| Compound | Space group | Functional | Result |
|---|---|---|---|
| NaLa2CuS4 | Cmcm | r2SCAN+rVV10 | mean Bader charge (Na) 0.90 e; mean Bader charge (La) 1.87 e; mean Bader charge (Cu) 0.43 e; mean Bader charge (S) -1.27 e |
| ZrRh6Ga5 | Cmmm | r²SCAN | mean Bader charge (Zr) 1.71 e; mean Bader charge (Rh) -0.75 e; mean Bader charge (Ga) 0.56 e |
| CuAu4Ge | C2/m | r²SCAN | mean Bader charge (Cu) 0.39 e; mean Bader charge (Au) -0.24 e; mean Bader charge (Ge) 0.56 e |
| Ca2MgPd3 | R-3m | r²SCAN | mean Bader charge (Ca) 1.32 e; mean Bader charge (Mg) 1.45 e; mean Bader charge (Pd) -1.36 e |
| Tb6FeSb2 | P-62m | r2SCAN+rVV10 | mean Bader charge (Tb) 1.05 e; mean Bader charge (Fe) -2.34 e; mean Bader charge (Sb) -1.98 e |
| Ag3ZnAl2 | Imma | r²SCAN | mean Bader charge (Ag) -0.66 e; mean Bader charge (Zn) 0.19 e; mean Bader charge (Al) 0.90 e |
| Th2BeSiC | P2_1/m | r²SCAN | mean Bader charge (Th) 1.75 e; mean Bader charge (Be) 1.29 e; mean Bader charge (Si) -2.34 e; mean Bader charge (C) -2.44 e |
| SrIr3 | R-3m | r²SCAN | mean Bader charge (Sr) 1.36 e; mean Bader charge (Ir) -0.45 e |
| AgGa4Sn | C2/m | r²SCAN | mean Bader charge (Ag) -0.45 e; mean Bader charge (Ga) 0.14 e; mean Bader charge (Sn) -0.12 e |
| Mg2Pd3Pt3 | Pmmm | r²SCAN | mean Bader charge (Mg) 1.65 e; mean Bader charge (Pd) -0.37 e; mean Bader charge (Pt) -0.73 e |
| Sr6CaZr(BO3)6 | R-3 | r²SCAN | mean Bader charge (Sr) 1.66 e; mean Bader charge (Ca) 1.63 e; mean Bader charge (Zr) 2.70 e; mean Bader charge (B) 2.40 e; mean Bader charge (O) -1.59 e |
| Ti2TaSn | Cmcm | r²SCAN | mean Bader charge (Ti) 0.97 e; mean Bader charge (Ta) -0.58 e; mean Bader charge (Sn) -1.36 e |
| La2Mg15In2 | R-3m | r²SCAN | mean Bader charge (La) 1.15 e; mean Bader charge (Mg) 0.91 e; mean Bader charge (In) -1.71 e |
| Tl2Ni3F8 | C2/m | r2SCAN+U | mean Bader charge (Tl) 0.88 e; mean Bader charge (Ni) 1.48 e; mean Bader charge (F) -0.78 e |
| FePd3Pt2 | Cmmm | r²SCAN | mean Bader charge (Fe) 0.96 e; mean Bader charge (Pd) -0.07 e; mean Bader charge (Pt) -0.37 e |
| monoclinic lutetium nickelate | - | r2SCAN+U | mean Bader charge (Lu) 2.23 e; mean Bader charge (Ni) 1.43 e; mean Bader charge (O) -1.22 e |
| LaPdAu2 | Cmcm | r²SCAN | mean Bader charge (La) 1.69 e; mean Bader charge (Pd) -0.38 e; mean Bader charge (Au) -0.65 e |
| Y4FeGa6Ge6 | Im-3m | r²SCAN | mean Bader charge (Y) 1.60 e; mean Bader charge (Fe) 0.14 e; mean Bader charge (Ga) -0.32 e; mean Bader charge (Ge) -0.77 e |
| Li5OsO5 | C2/m | r²SCAN | mean Bader charge (Li) 0.89 e; mean Bader charge (Os) 2.33 e; mean Bader charge (O) -1.36 e |
| Y2Cu2Zn | P4/mbm | r²SCAN | mean Bader charge (Y) 1.58 e; mean Bader charge (Cu) -1.19 e; mean Bader charge (Zn) -0.78 e |
| B2AsP | P-4m2 | r²SCAN | mean Bader charge (B) 0.40 e; mean Bader charge (As) -0.23 e; mean Bader charge (P) -0.56 e |
| Cs6MgBr8 | Fm-3m | r2SCAN+rVV10 | mean Bader charge (Cs) 0.84 e; mean Bader charge (Mg) 1.72 e; mean Bader charge (Br) -0.85 e |
| CsBiHgTe3 | Cmcm | r2SCAN+rVV10 | mean Bader charge (Cs) 0.77 e; mean Bader charge (Bi) 0.88 e; mean Bader charge (Hg) 0.08 e; mean Bader charge (Te) -0.58 e |
| Cs2CeAs2O6 | C2/m | r2SCAN+rVV10 | mean Bader charge (Cs) 0.85 e; mean Bader charge (Ce) 2.43 e; mean Bader charge (As) 1.71 e; mean Bader charge (O) -1.26 e |